Simulation summary

Q: What does BEEF-vdW give for Bi1 Pt2 Sc5 (I4/mcm) (compare: mixture)?
A: The BEEF-vdW formation energy is -0.827 eV/atom, the BEEF-vdW ensemble standard deviation of the formation energy is 0.155 eV/atom, the ensemble uncertainty of the reaction energy for formation from the competing phases is 36 meV/atom and the fraction of ensemble samples in which its formation from the competing phases is energetically favourable is 18 %.